First-principles data

| Formula | Space group | Method | Remark | ΔE_mix vs. C2/m Cs5HF4 and C2/m Cs5HBr4 [meV/atom] |
|---|---|---|---|---|
| Br2Cs5F2H | #12 | SevenNet-l3i5 (machine-learned potential) | doubtful: the cell and its end members may not have kept one structure | 27.13 |